Bi2 K1 Pt4 in #166 / r²SCAN+rVV10 / mean atomic volume: 23.0 Å3/atom